DFT (PBEsol) gives the (100) surface of NbWMo4 (Cmm2) (9.5 Å film) a DOS within ~0.2 eV of EF of 0.847 states/eV per atom.
r2SCAN+SOC predicts that the (11-20) surface of Ti4AuInC2 (titanium gold indium carbide) (P-6m2, no. 187) (film 7.7 angstroms in thickness) has a work function φ of 3.5 eV.
vdW-DF-cx gives a neutral Zr vacancy defect in ScZrSi (scandium zirconium silicide) (P4/nmm, no. 129) (24-site supercell) a DOS within ~0.4 eV of EF of 0.934 states/eV per atom.
DFT (PBEsol) gives a Fe substitutional on Cu (site 1 of 6) in intermetallic Co2NiCu3 (P3m1, no. 156) (with 5.56% iron) a DOS within ~0.4 eV of EF of 0.892 states/eV per atom and a maximum atom-resolved spin moment of 2.663 Bohr magnetons.
DFT (PBEsol) gives Mn4Al3Ga9 (P2/m) a cell volume per atom of 16 Å3/atom.
MS0 gives a (100)-oriented intermetallic In3Ga2Sn2 surface (C2/m, no. 12) (film 15.3 angstroms in thickness) (remark: doubtful) a work function φ of 4.0 eV.
DFT (PBEsol) gives a (100)-oriented intermetallic InGa3 surface (I4/mmm, no. 139) (film 4.1 angstroms in thickness) a computed energy band gap of 0.0 eV.
PET-OMat-S (machine-learned potential) gives intermetallic IrRhNi2Al4 (P4/mmm, no. 123) an elastic modulus C44 of 115.0 GPa, a Poisson's ratio (Voigt–Reuss–Hill average) of 0.308, an aggregate compressional wave velocity VP of 5.848 km/s, a polycrystalline shear wave velocity of 3.079 km/s and a Debye temperature (elastic) of 437.5 K.